First-principles data

amorphous multicomponent oxide with In, Ga and Zn cations in a mole ratio of 2:1:2, O atom (bonded to 2 In and 1 Zn; 2.91 Å from the defect) at interstitial H (charge -1; as H on metal; nearest metals Zn at 1.7 Å, Zn at 1.7 Å, In at 2.7 Å, In at 3.2 Å and Zn at 3.4 Å)
functional: HSE06 on r²SCAN geometries
remark: such values missed their lab check; a learned potential made the glass; usually not the lowest form at this charge
¹⁷O NMR quadrupolar coupling parameter C_Q: -2.98 MHz